Simulation summary

Formula & Symmetry & System & Method & Remark & Result \\
\hline
Nb$_{2}$AuZn & P2$_{1}$/m, No. 11 & - & r²SCAN & - & V$_{zz}$(Au) -16.2 ×10²¹ V/m²; EFG asymmetry parameter η at the Au site 0.26; Au quadrupolar coupling magnitude 214 MHz; max. NQR freq. (Au) 108 MHz \\
IrPSe & Pca2$_{1}$, No. 29 & - & r²SCAN & - & V$_{zz}$(Ir) -4.91 ×10²¹ V/m²; EFG asymmetry parameter η at the Ir site 0.62; Ir quadrupolar coupling magnitude 96.9 MHz; max. NQR freq. (Ir) 51.5 MHz \\
Mg$_{4}$MnPt$_{5}$ & P4/mmm, No. 123 & - & r²SCAN with spin–orbit coupling & - & orbital moment of Mn for c-axis magnetisation 0.027 μB; Mn orbital moment for magnetization along the a axis 0.015 μB \\
film of C(111) (Fd$\bar{3}$m) on MgB$_{4}$(100) (Pnma) & - & - & r²SCAN+rVV10 with HSE06 band edges & - & valence band offset E$_{v}$(film) − E$_{v}$(substrate) -1.69 eV; conduction band offset E$_{c}$(film) − E$_{c}$(substrate) 2.95 eV \\
germanium (Ge) & - & $\mathrm{Cu_{Ge}}$ & HSE06 & further charges may be stable & zero-phonon line (ZPL) for hole capture at q = -2 0.50 eV; Franck-Condon shift d$_{FC}$ for capture of a hole by a center of charge -2 0.09 eV; average phonon energy ⟨ħω⟩ for hole trapping at a defect of charge -2 27 meV; PL peak position for radiative hole capture by the -2 charge state 0.41 eV; photoluminescence linewidth at 300 K for recombination of a valence-band hole with the defect in charge state -2 0.17 eV \\
Na5AuO2Se & P4/mmm & 197Au Mössbauer spectrum & r²SCAN & - & Au quadrupole splitting -5.69 mm/s; V$_{zz}$(Au) -53.7 ×10²¹ V/m²; EFG asymmetry parameter η at the Au site 0.00 \\
Sr$_{2}$CaTe$_{3}$ & P$\bar{3}$m1, No. 164 & hole transport & HSE06 with spin–orbit coupling & - & thermoelectric power (TEP) at 900 K with doping of 1e+18 per cubic centimetre 600 uV/K; thermoelectric power (TEP) at 900 K with doping of 1e+19 per cubic centimetre 402 uV/K; thermoelectric power (TEP) at 900 K with doping of 1e+20 per cubic centimetre 212 uV/K; thermoelectric power (TEP) at 900 K with doping of 1e+21 per cubic centimetre 68 uV/K \\
ThMn$_{2}$Ge$_{2}$ & I4/mmm, No. 139 & - & r²SCAN with spin–orbit coupling & - & orbital moment of Mn for c-axis magnetisation 0.004 μB; Mn orbital moment for magnetization along the a axis 0.013 μB \\
Sr2Co2Ge2C & C2/m & - & r²SCAN & The state that began with all its spins parallel has moments of quite other sizes, and lies 8.1 meV per spin above this order in r2SCAN, which is far less than in the model. So its spins don't follow the model, and none of these values can be relied on & paramagnetic Curie temperature θ$_{p}$ -70 K \\
Ag3VO4 & C2/c & on the r2SCAN structure & G₀W₀@r²SCAN & - & computed minimum vertical gap between the valence and conduction bands 2.59 eV \\
PaSe$_{4}$Br$_{6}$ & P$\bar{1}$, No. 2 & - & r²SCAN+rVV10 shifted to the HSE06 gap & - & Δn at 589 nm 0.748; photon energy hν at the 1 per micron onset of direct absorption 1.22 eV \\
NbIr$_{2}$Pt & P4/mmm, No. 123 & - & r²SCAN & - & V$_{zz}$(Ir) 5.19 ×10²¹ V/m²; EFG asymmetry parameter η at the Ir site 0.64 \\
AgCuCdSnSe4 & I-4 & Li on Cd's site & HSE06 & - & E(0/-) - E$_{VBM}$ 0.03 eV; E$_{CBM}$ - E(0/-) 0.58 eV \\
HgAuAsS$_{3}$ & Cc, No. 9 & Au-197 Moessbauer spectrometry & r²SCAN+rVV10 & - & Au quadrupole splitting -4.35 mm/s; V$_{zz}$(Au) -39.7 ×10²¹ V/m²; EFG asymmetry parameter η at the Au site 0.45 \\
Nd3Ti4O12 & Pnma & - & r²SCAN+U shifted to the HSE06 gap & - & refractive index at a wavelength of 589 nm 1.88 \\
film of BiOCl(001) (P4/nmm) on NbRuSb(100) (F$\bar{4}$3m) & - & - & r²SCAN+rVV10 with HSE06 band edges & this method missed its lab check & conduction band offset E$_{c}$(film) − E$_{c}$(substrate) -0.75 eV \\
Cu(C4H4N2)(SCN) & P21 & electrons & r²SCAN with spin–orbit coupling & The undoped crystal's own electrons and holes change the coefficient by 10 μV/K or more up to 10¹⁸ per cm³ at 900 K, and the second set's often at heavier doping and lower temperature too. Those values hang on the gap, and on giving electrons and holes the same relaxation time. r2SCAN usually makes a gap too narrow. HSE06 gives these bands a gap of 2.49 eV; The electrons are so heavy that they may hop rather than move in bands, which the calculation assumes & thermoelectric power (TEP) at 900 K with doping of 1e+18 per cubic centimetre -308 uV/K \\
holmium gallium garnet (HoGG) & - & T/K = 600 & r²SCAN & - & percent of heat-carrying phonon scattering due to four-phonon processes 7; percentage contribution of tunneling to thermal conductivity 27 \\
SrPdPtAl5 intermetallic & Imm2, orthorhombic & - & r²SCAN & - & EFG asymmetry parameter η at the Pd site 0.08 \\
Rb4NpO6 & R-3c & - & r²SCAN & - & effective mass of electrons along the crystallographic c axis 32 m_e \\
TiGeTe$_{6}$ & C2/m, No. 12 & hole transport & r²SCAN with spin–orbit coupling & The undoped crystal's own electrons and holes change the coefficient by 10 μV/K or more up to 10¹⁹ per cm³ at 600 K and up to 10²⁰ at 900 K, and the second set's often at heavier doping and lower temperature too. Those values, of which some even have their sign reversed, hang on the gap, and on giving electrons and holes the same relaxation time. r2SCAN usually makes a gap too narrow. HSE06 gives these bands a gap of 0.48 eV & thermoelectric power (TEP) at 900 K with doping of 1e+18 per cubic centimetre -8 uV/K \\
Ti3NiIr2In2Ga & Amm2 & - & r²SCAN & - & Ir quadrupolar coupling magnitude 438 MHz; max. NQR freq. (Ir) 224 MHz \\
C2/c Bi2Se3O10(110) on Cmce LaOS(110) & - & - & r²SCAN+rVV10 with HSE06 band edges & this method missed its lab check & conduction band offset E$_{c}$(film) − E$_{c}$(substrate) -1.34 eV \\
ScZr2AuN & P4/mmm & 197Au Mössbauer spectrum & r²SCAN & - & Au quadrupole splitting -0.58 mm/s; V$_{zz}$(Au) -5.45 ×10²¹ V/m²; EFG asymmetry parameter η at the Au site 0.00 \\